With r2SCAN+rVV10, we obtain for NaNdPt4 (F-43m) a density ρ of 14.34 g/cm^3, an E_compound − E_competing phases of -50 meV per atom and a density of states at the Fermi energy of 0.78 per eV per atom.
With r2SCAN meta-GGA, we obtain for Nb4AlC3 MAX phase (non-spin-polarized) a density ρ of 6.95 g/cm^3, an energy of cohesion of 7.17 eV/atom and a density of states at the Fermi energy of 0.28 per eV per atom. As measured, Nb4AlC3 (413 MAX phase, P63/mmc) has a density of 7 g/cm³.
With r2SCAN meta-GGA, we obtain for NiRuS4 (P21/c) a density ρ of 5.26 g/cm^3, an E_compound − E_competing phases of 14 meV per atom and an energy of cohesion of 4.33 eV/atom.
With r2SCAN+rVV10, we obtain for SmGaSb2 (C2221) a density ρ of 7.46 g/cm^3, an E_compound − E_competing phases of 55 meV per atom and a density of states at the Fermi energy of 0.20 per eV per atom. In the lab, it shows a density of 7.467 g/cm³ (orthorhombic, single crystal, calculated from lattice parameters, X-ray).
Calculations on GeSb4Se4 (P-3m1) with r2SCAN+D4 yield a density ρ of 5.87 g/cm^3, an E_compound − E_competing phases of 39 meV per atom and a density of states at the Fermi energy of 0.01 per eV per atom.
Calculations on CsSb2S4 (P-1) with r2SCAN meta-GGA yield a density ρ of 3.99 g/cm^3, an E_compound − E_competing phases of -4 meV per atom and an energy of cohesion of 3.13 eV/atom.
With r2SCAN meta-GGA, we obtain for Ho3Ru2Ge3 (Cmcm) a density ρ of 9.65 g/cm^3, an E_compound − E_competing phases of 12 meV per atom and a density of states at the Fermi energy of 0.37 per eV per atom.
Calculations on Zr3Cd3N (Fd-3m) with r2SCAN+rVV10 yield a density ρ of 8.15 g/cm^3, an E_compound − E_competing phases of 13 meV per atom, an energy of cohesion of 4.52 eV/atom and a density of states at the Fermi energy of 0.73 per eV per atom.
Calculations on Ba2ZnO3 (Pnma) with r2SCAN meta-GGA yield a density ρ of 6.26 g/cm^3, an E_compound − E_competing phases of 26 meV per atom and an energy of cohesion of 4.77 eV/atom.
With r2SCAN meta-GGA, we obtain for Na2Mg5InSn2 (I4/mmm) a density ρ of 3.34 g/cm^3, an E_compound − E_competing phases of 31 meV per atom, an energy of cohesion of 2.17 eV/atom and a density of states at the Fermi energy of 0.26 per eV per atom.
With r2SCAN+rVV10, we obtain for Mg2Sn2SbP3 (C2) a density ρ of 3.87 g/cm^3, an E_compound − E_competing phases of 55 meV per atom and an energy of cohesion of 3.33 eV/atom.
With r2SCANh, we obtain for OsPdSb6 (C2/m) a density ρ of 8.36 g/cm^3 and an E_compound − E_competing phases of -57 meV per atom.
Calculations on Ba18Sr35HgO54 (P1) with r2SCAN meta-GGA yield a density ρ of 5.51 g/cm^3, an E_compound − E_competing phases of 30 meV per atom and an energy of cohesion of 5.18 eV/atom.
With r2SCAN+rVV10, we obtain for Ba2Ca2Bi3 (C2/m) a density ρ of 5.80 g/cm^3, an E_compound − E_competing phases of 45 meV per atom and an energy of cohesion of 3.46 eV/atom.
With r2SCAN+rVV10, we obtain for K4ThO4 (P-421c) a density ρ of 4.13 g/cm^3, an E_compound − E_competing phases of 124 meV per atom and an energy of cohesion of 4.55 eV/atom.
Calculations on Zr12Nb4C15Cl (R3m) (no spin) with r2SCAN meta-GGA yield a density ρ of 6.75 g/cm^3, an energy of cohesion of 7.45 eV/atom and a density of states at the Fermi energy of 0.125 per eV per atom.
Calculations on La8MgHf15Ir16 (P-4m2) with r2SCAN meta-GGA yield a density ρ of 12.80 g/cm^3, an E_compound − E_competing phases of 12 meV per atom, an energy of cohesion of 6.94 eV/atom and a density of states at the Fermi energy of 0.83 per eV per atom.
With r2SCANh, we obtain for PrSc15Mo8O48 (Fmm2) a density ρ of 4.60 g/cm^3 and an E_compound − E_competing phases of 81 meV per atom.
With r2SCAN+rVV10, we obtain for CrNbS5 (P21/m) a density ρ of 3.86 g/cm^3, an E_compound − E_competing phases of 4 meV per atom, an energy of cohesion of 4.63 eV/atom and a density of states at the Fermi energy of 0.25 per eV per atom.
Calculations on RuIn15Sb8P8 (C2) with r2SCAN+rVV10 yield a density ρ of 5.43 g/cm^3, an E_compound − E_competing phases of 102 meV per atom, an energy of cohesion of 3.23 eV/atom and a density of states at the Fermi energy of 0.17 per eV per atom.
Calculations on Ge5As2Te8 (P-3m1) with r2SCAN+rVV10 yield a density ρ of 6.30 g/cm^3, an E_compound − E_competing phases of 36 meV per atom and an energy of cohesion of 3.09 eV/atom. In the lab, it shows a density of 6.31 g/cm³ (trigonal, X-ray density).
Calculations on TlLa4Te3 (I4/mmm) with r2SCAN+rVV10 yield a density ρ of 6.96 g/cm^3, an E_compound − E_competing phases of -9 meV per atom, an energy of cohesion of 4.90 eV/atom and a density of states at the Fermi energy of 0.37 per eV per atom.
Calculations on Sr4CaO5 (I4/m) with r2SCAN meta-GGA yield a density ρ of 4.73 g/cm^3, an E_compound − E_competing phases of 20 meV per atom and an energy of cohesion of 5.35 eV/atom.
With r2SCAN meta-GGA, we obtain for ScMg2Ni (I4/mmm) a density ρ of 3.36 g/cm^3, an E_compound − E_competing phases of 48 meV per atom, an energy of cohesion of 3.22 eV/atom and a density of states at the Fermi energy of 0.61 per eV per atom.
Calculations on Sr2NiZn (R3m) with r2SCAN+rVV10 yield a density ρ of 4.04 g/cm^3, an E_compound − E_competing phases of 7 meV per atom, an energy of cohesion of 2.75 eV/atom and a density of states at the Fermi energy of 0.62 per eV per atom.
With r2SCAN meta-GGA, we obtain for Sr3(BO3)P (P63/mmc) a density ρ of 3.83 g/cm^3 and an energy of cohesion of 5.51 eV/atom.
With r2SCAN meta-GGA, we obtain for Ni3RuGe2 (Pmc21) a density ρ of 9.52 g/cm^3, an E_compound − E_competing phases of 16 meV per atom, an energy of cohesion of 4.91 eV/atom and a density of states at the Fermi energy of 0.39 per eV per atom.
With rev-vdW-DF2, we obtain for Si3TeS2 (P3m1) a density ρ of 3.73 g/cm^3 and an E_compound − E_competing phases of 395 meV per atom.
Calculations on Y3Ru(PO4)4 (P1) with r2SCAN meta-GGA yield a density ρ of 4.61 g/cm^3, an E_compound − E_competing phases of 102 meV per atom and an energy of cohesion of 6.03 eV/atom.
With r2SCAN+rVV10, we obtain for YRh3 (P63/mmc) a density ρ of 9.75 g/cm^3, an E_compound − E_competing phases of -8 meV per atom, an energy of cohesion of 6.03 eV/atom and a density of states at the Fermi energy of 0.80 per eV per atom.
Calculations on TaMnGe (P-62m) with r2SCAN meta-GGA yield a density ρ of 11.40 g/cm^3, an E_compound − E_competing phases of -33 meV per atom, an energy of cohesion of 5.33 eV/atom and a density of states at the Fermi energy of 0.40 per eV per atom.
Calculations on Bi2TiO5 (Cmc21) with r2SCAN meta-GGA yield a density ρ of 7.31 g/cm^3, an E_compound − E_competing phases of 14 meV per atom and an energy of cohesion of 5.00 eV/atom.